Computed values

- Cd$_{3}$Hg$_{2}$ZnTe$_{6}$ [P1], $\mathrm{F_{i}}$[0] center, 36-atom supercell: PBEsol max. displacement of host atoms 0.337 Å
- Sc$_{2}$CoAl$_{8}$ [P4/mmm], $\mathrm{C_{i}}$[0] center, 33-atom supercell: r2SCAN max. displacement of host atoms 0.122 Å
- In$_{5}$GaAs$_{3}$Sb$_{3}$ [Cm], $\mathrm{Ga_{i}}$[0] center, 36-atom supercell: r2SCAN max. displacement of host atoms 0.128 Å
- SrLaCu2As2 [P-3m1], neutral Xe interstitial, 24-atom cell: r2SCAN max. displacement of host atoms 0.895 Å
- HfZrCS [P6$_{3}$mc], $\mathrm{Zr_{i}}$[0] center, 32-atom supercell: r2SCAN max. displacement of host atoms 1.861 Å
- KFeCr2O8 [C2/m], neutral Fe interstitial, 36-atom cell: r2SCAN (remark: not the ground state; doubtful) max. displacement of host atoms 0.636 Å
- beta-CaB$_{2}$H$_{8}$ [P4$_{2}$/m], $\mathrm{H_{i}}$[0] center, 44-atom supercell: PBEsol max. displacement of host atoms 1.561 Å
- EuCd$_{11}$ [I4$_{1}$/amd], $\mathrm{Cd_{i}}$[0] center, 24-atom supercell: PBEsol max. displacement of host atoms 0.919 Å
- HfSiS [P4/nmm], $\mathrm{Si_{i}}$[0] center, 24-atom supercell: r2SCAN max. displacement of host atoms 0.284 Å
- MgHg$_{6}$Te$_{7}$ [Cm], $\mathrm{Te_{i}}$[0] center, 42-atom supercell: r2SCAN max. displacement of host atoms 1.368 Å
- K2CdN12 [C2/m], neutral Cd interstitial, 45-atom cell: PBEsol max. displacement of host atoms 2.131 Å
- Ti$_{3}$Fe [Cmcm], $\mathrm{Fe_{i}}$[0] center, 24-atom supercell: r2SCAN max. displacement of host atoms 0.190 Å
- CaYSc$_{2}$Se$_{4}$ [P2/m], $\mathrm{Y_{i}}$[0] center, 32-atom supercell: r2SCAN max. displacement of host atoms 2.304 Å
- Mg3Cd2ZnS6 [P3m1], neutral H interstitial, 48-atom cell: r2SCAN max. displacement of host atoms 0.805 Å
- K$_{2}$Ca$_{2}$PAs [P4mm], $\mathrm{H_{i}}$[0] center, 24-atom supercell: r2SCAN max. displacement of host atoms 0.510 Å
- HfRuGa$_{5}$ [P4/mmm], $\mathrm{C_{i}}$[0] center, 28-atom supercell: r2SCAN max. displacement of host atoms 0.110 Å
- SrZn$_{2}$P$_{2}$ [P-3m1], $\mathrm{Zn_{i}}$[0] center, 30-atom supercell: r2SCAN max. displacement of host atoms 0.122 Å
- Ge$_{4}$Si$_{3}$ [I-4m2], $\mathrm{H_{i}}$[0] center, 28-atom supercell: r2SCAN max. displacement of host atoms 0.478 Å
- Bi$_{2}$InSb$_{3}$Te$_{9}$ [P3m1], $\mathrm{F_{i}}$[0] center, 45-atom supercell: r²SCAN+D3(BJ) max. displacement of host atoms 0.841 Å
- layered perovskite K$_{2}$ZnF$_{4}$, $\mathrm{O_{i}}$[0] center, 35-atom supercell: r2SCAN max. displacement of host atoms 1.209 Å
- Fr$_{2}$NiF$_{6}$ [Fm-3m], $\mathrm{F_{i}}$[0] center, 36-atom supercell: PBEsol max. displacement of host atoms 0.041 Å
- Y$_{2}$ScZn [P4mm], $\mathrm{C_{i}}$[0] center, 32-atom supercell: r2SCAN max. displacement of host atoms 0.242 Å
- KInO2 [R-3m], neutral Li interstitial, 28-atom cell: r2SCAN max. displacement of host atoms 0.346 Å
- Hf2Rh6C [Fm-3m], neutral H interstitial, 36-atom cell: r2SCAN max. displacement of host atoms 0.115 Å